Calculated properties

MnCoB [Ima2]; AM05; density of states within about 0.4 eV of the Fermi energy 0.985 states/eV per atom; spin polarization near the Fermi level 22.89 %; highest spin moment of any atom 1.534 μB
paraelectric Al2BaO4, under uniaxial strain of +1.5% in the [1-100] direction; DFT-PBEsol; energy relative to the unstrained structure 1.079 meV atom⁻¹; uniaxial stress (tension positive) 1.555 GPa
SnAu2MgTe4 [I-4]; rev-vdW-DF2; formation energy -0.21 eV per atom
Pt7Ni2 [P-31m], at 2.5 GPa; DFT (LDA); net spin moment 0.34 Bohr magnetons per atom